clean β-Si3N4(0001) slab, surface Si atom (bonded to H and 3 N; 0.2 Å below the adsorbate-free surface's top heavy atom; Si-N 1.74 to 1.77 Å; one of 2 alike) beside reacted trisilylamine (split into H6NSi3 (on N and Si) and 3 × H (on Si)), adsorbed at an areal density of 0.67/nm² by r2SCAN ΔSCF on r2SCAN+rVV10 geometries (remark: its lab check passed, but had no case like this; the surface is metastable, as it has a lower form; other products may be lower) → Si 2p3/2 binding energy (referenced to the vacuum level of the adsorbate-free surface, calibrated to one measured line) 106.95 eV, Si 2p3/2 BE shift from the substrate signal 0.14 eV, initial-state Si 2p3/2 chemical shift referenced to the substrate signal 0.02 eV, final-state term of ΔEB(Si 2p3/2) relative to the substrate peak 0.12 eV
bare Si(100) in the p(2×2) buckled-dimer reconstruction, surface Si atom (bonded to 3 Si, and to N of the adsorbate; 0.4 Å below the adsorbate-free surface's top heavy atom; one of 2 alike) beside intact adsorbed Hf(NEtMe)4, adsorbed at an areal density of 0.42/nm² by PBEsol ΔSCF on r2SCAN+rVV10 geometries (remark: its lab check passed, but had no case like this) → Si 2p3/2 binding energy (referenced to the vacuum level of the adsorbate-free surface, calibrated to one measured line) 104.74 eV, Si 2p3/2 BE shift from the substrate signal 0.40 eV
p(2×2) asymmetric-dimer phase of clean Si0.5Ge0.5(100), surface Si atom (bonded to 3 Ge, and to C of the adsorbate; 0.4 Å below the adsorbate-free surface's top heavy atom) beside reacted InMe3 (split into CH3In (on Ge and Si), CH3 (on Ge) and CH3 (on Si)), adsorbed at an areal density of 0.82/nm² by PBEsol ΔSCF on r2SCAN+rVV10 geometries (remark: its lab check passed, but had no case like this; one random arrangement of the alloy; other products may be lower) → Si 2p3/2 binding energy (referenced to the vacuum level of the adsorbate-free surface, calibrated to one measured line) 104.39 eV, Si 2p3/2 BE shift from the substrate signal 0.10 eV
am-HfO2 with a surface F concentration of 6.7 at./nm², Si atom (bonded to 3 H and Si; one of 2 alike) of intact adsorbed Si2H6, adsorbed at an areal density of 0.84/nm² by HSE06 ΔSCF on r2SCAN+rVV10 geometries (remark: its lab check passed, but had no case like this; one small patch, and a learned potential made the glass; the surface is metastable, as it has a lower form) → Si 2p3/2 binding energy (referenced to the vacuum level of the adsorbate-free surface, calibrated to one measured line) 106.73 eV
bare 4H-SiC(11-20), surface Si atom (bonded to 3 C, and to C and Zn of the adsorbate; 0.1 Å below the adsorbate-free surface's top heavy atom) beside reacted ZnEt2 (split into C2H5Zn (on C and Si) and C2H5 (on Si)), coverage 0.93 per nm² by r2SCAN ΔSCF on r2SCAN+rVV10 geometries (remark: its lab check passed, but had no case like this; other products may be lower) → Si 2p3/2 binding energy (referenced to the vacuum level of the adsorbate-free surface, calibrated to one measured line) 105.55 eV, Si 2p3/2 BE shift from the substrate signal 0.02 eV, initial-state Si 2p3/2 chemical shift referenced to the substrate signal -0.05 eV, final-state term of ΔEB(Si 2p3/2) relative to the substrate peak 0.07 eV
α-cristobalite SiO2(101) with 4.9 NH2 per nm², surface Si atom (bonded to 3 O, and to O of the adsorbate; 1.5 Å below the adsorbate-free surface's top heavy atom) beside reacted atomic O (turned into H2NO (with NH2 from the slab, on Si)), coverage 0.61 per nm² by r2SCAN ΔSCF on r2SCAN+rVV10 geometries (remark: its lab check passed, but had no case like this; one of several forms of this termination; the surface is metastable, as it has a lower form; other products may be lower) → Si 2p3/2 binding energy (referenced to the vacuum level of the adsorbate-free surface, calibrated to one measured line) 107.03 eV, Si 2p3/2 BE shift from the substrate signal 0.01 eV, initial-state Si 2p3/2 chemical shift referenced to the substrate signal -0.03 eV, final-state term of ΔEB(Si 2p3/2) relative to the substrate peak 0.04 eV